| formula | symmetry | functional | result |
|---|---|---|---|
| Al2GaIn3P6 | Cm | HSE | mean nearest-neighbour (NN) distance of phosphorus for a coordination number of 4 2.461 angstrom |
| In5AlAs3PSb2 | Pm | r²SCAN | mean nearest-neighbour (NN) distance of phosphorus for a coordination number of 4 2.593 angstrom; mean nearest-neighbour (NN) distance of arsenic for a coordination number of 4 2.648 angstrom |
| In6NSbP2As2 | Cm | r²SCAN | mean nearest-neighbour (NN) distance of phosphorus for a coordination number of 4 2.595 angstrom; mean nearest-neighbour (NN) distance of antimony for a coordination number of 4 2.779 angstrom |
| Zn2Sn2AsP2Sb | P1 | r²SCAN | mean nearest-neighbour (NN) distance of phosphorus for a coordination number of 4 2.463 angstrom |
| Ag6AsPSe8 | Pm | r²SCAN | mean nearest-neighbour (NN) distance of phosphorus for a coordination number of 4 2.236 angstrom; mean nearest-neighbour (NN) distance of arsenic for a coordination number of 4 2.356 angstrom |
| ordered InAs0.6P0.2Sb0.2 | P1 | r²SCAN | mean nearest-neighbour (NN) distance of phosphorus for a coordination number of 4 2.576 angstrom |
| ordered SrPt4Sb0.5P5.5 | P1 | r²SCAN | mean nearest-neighbour (NN) distance of phosphorus for a coordination number of 4 2.374 angstrom |
| Al2Ga8N4As3P3 | Pm | r²SCAN | mean nearest-neighbour (NN) distance of phosphorus for a coordination number of 4 2.303 angstrom; mean nearest-neighbour (NN) distance of arsenic for a coordination number of 4 2.360 angstrom |